{"compound": "Ti", "space_group": "P63/mmc", "system": "Ag_Ti at the unstable stacking fault along the 1/3[-12-10] slip path on (10-10)", "method": "r2SCAN", "remark": "this method probably overstates the magnetism", "d_min(Ag–X) at the site nearest the fault plane, X = any neighboring atom [Å]": 2.67, "nearest-neighbor distance of Ag far from the fault [Å]": 2.875}